scalar-relativistic r2SCAN run on an isolated pair of neutral N and Ti atoms, lowest electronic state found, classical scattering by the repulsive part of the potential, N striking Ti at rest, by laboratory energy (remark: not checked against measurements) finished: cross-section for nuclear stopping at an energy of 129 eV = 87.4 eV Å², cross-section for nuclear stopping at an energy of 388 eV = 156 eV Å², cross-section for nuclear stopping at an energy of 1293 eV = 238 eV Å², cross-section for nuclear stopping at an energy of 3878 eV = 286 eV Å²
PBE0-D3(BJ) run on gaseous MoCl4(NH2) finished: total dipole moment = 2.47 D, ε_HOMO = -7.53 eV, calculated ΔE_HOMO-LUMO = 2.70 eV, zero-point vibrational energy = 83.8 kJ mol⁻¹, standard entropy S° at 298 K = 404 J/(mol K), harmonic ν̃ of the most intense IR band = 379 cm-1
PBE0-D3(BJ)/SMD//B3LYP-D4 run on HF2⁻-mediated Si–N bond breaking in the SiF3-NHSiH3 cluster model of silicon nitride in water, 3 extra explicit H2O, [etchant] = 1 M, associative pathway (remark: this method missed its lab check; ωB97M-V's Si-N barriers are far below those from measured etch rates) finished: ΔG‡(25 °C, largest rise from reactants or any earlier minimum, incl. off-path) = 26.5 kJ mol⁻¹, common logarithm of the transition-state theory (TST) rate per bond per second in 1 molar etchant at 25 °C = 8.2
LAK on r2SCAN geometries run on amorphous In-Ga-Zn-O (In:Ga:Zn = 5:1:6), O atom (bonded to 2 In, 1 Ga and 1 Zn; 3.24 Å from the defect) at an O vacancy (charge +2; the missing O was bonded to 2 In and 1 Ga; nearest metals In at 2.2 Å, Ga at 2.5 Å, Zn at 3.2 Å, Zn at 3.3 Å and In at 3.3 Å) (remark: such values missed their lab check; a learned potential made the glass; includes a lasting rearrangement of the glass) finished: ¹⁷O C_Q = 3.67 MHz
ωB97M-V/SMD//B3LYP-D4 run on the aqueous oxidation of the Si-H bond of Si(OSiH3)3-H (a cluster model of silicon's native oxide) by H2O2 with F⁻, 3 further explicit waters, etchant at 1 mol/L, its parts already together, multistep oxidation (remark: this method missed its lab check) finished: Gibbs free energy of the reactant complex relative to the separated reactants at 25 °C = 31.8 kJ mol⁻¹, first transition-state free energy with respect to infinitely separated reactants (silicon–oxygen bond formation and hydrogen transfer, 25 °C) = 57.2 kJ mol⁻¹, free energy of the adduct intermediate relative to the isolated reactants at 25 °C = 49.1 kJ mol⁻¹, Gibbs free energy of the product complex relative to the separated reactants at 25 °C = -427.1 kJ mol⁻¹
rev-vdW-DF2 on r2SCAN+rVV10 geometries run on one W atom on free-standing monolayer graphene with a single C vacancy at 6% biaxial stretching (remark: not checked against measurements; leaving the opening costs more) finished: out-of-plane migration barrier through the layer from the landing site = 1.71 eV
scalar-relativistic CCSD(T) run on an isolated pair of neutral As and I atoms, lowest electronic state found, relative to the separate atoms (remark: not checked against measurements) finished: V(r = 0.8 Å) = 523.3 eV, V(r = 0.9 Å) = 321.9 eV, V(r = 1 Å) = 204.2 eV, V(r = 1.1 Å) = 133.8 eV, V(r = 1.2 Å) = 89.57 eV, V(r = 1.3 Å) = 60.41 eV
optB88-vdW//r2SCAN+rVV10 run on W (110), bare, tricarbonyl(trimethylenemethane)ruthenium adsorbed on a full inhibitor layer of ethanol (bound by EtOH → C2H5O* + ½ H2; 6.7 per nm²), less one molecule per cell,, slab cell with a surface area of 1.48 nm² (remark: not checked against measurements; it binds more strongly between the inhibitors; the reference layer relaxed to a lower form) finished: molecular E_ads, negative for exothermic adsorption = -0.41 eV
BEEF-vdW on rescaled rev-vdW-DF2 geometries run on Cu_Ta defect 4.0 Å beneath the Al-terminated (110) surface of Al3Ta (remark: the same calculation in rev-vdW-DF2 missed its lab check on pure metals) finished: substitution energy E_sub (Cu on the Ta site, elemental solid reference states) = 1.52 eV
HSE06 hybrid DFT run on polar orthorhombic (Pca21) Hf0.5Zr0.5O2 with La on 12.5% of the cation sites, Ge on 6.25% of the cation sites and compensating vacancies on 3.12% of the O sites, stress-free, one quasi-random Hf13Zr13La4Ge2O62 cell, single domain, axis 1 the long one and 3 along the polarization as counted from fluorite (remark: not checked against measurements; the polar phase is strongly distorted) finished: stiffness tensor element c44 = 57 GPa, stiffness tensor element c55 = 47 GPa, stiffness tensor element c66 = 78 GPa
ωB97M-V without VV10//ωB97X-D3(BJ) run on gaseous ZnEt(OMe), name: ethyl(methoxo)zinc (remark: not checked against measurements) finished: rotationally averaged electronic polarisability in the static limit = 10.2 Å3
PBE0-D3(BJ)//ωB97X-D3(BJ) run on gas-phase ion-pair formation e⁻ + Zr(MeCp)(OMe) → Zr(MeCp)⁺ + OCH3⁻ + e⁻ (remark: not checked against measurements) finished: thermodynamic energy threshold E_thr at 0 K = 8.93 eV